formula  case  functional  remark  hydrogen-to-deuterium isotope effect on the backward reaction rate at 125 °C  hydrogen-to-deuterium isotope effect on the backward reaction rate at 400 °C
near-interface O vacancy in the Al-doped HfO₂/SiO₂/Si(001) gate stack  0.8 Å into the amorphous SiO2 from interface 2, the first interface of SiO2 with HfO2, total charge +1, reaction: among the atoms of Si-H-Si, a step that breaks Si-H, O-Si and Hf-O and forms Si-Si, O-Hf, O-Hf, O-H, O-Hf and O-Al  r²SCAN + harmonic transition-state theory  one path at one site in one model; a more direct path may be much lower; the products have a lower arrangement; only H's modes are counted; no tunnelling; not checked against measurements  4.2  2.5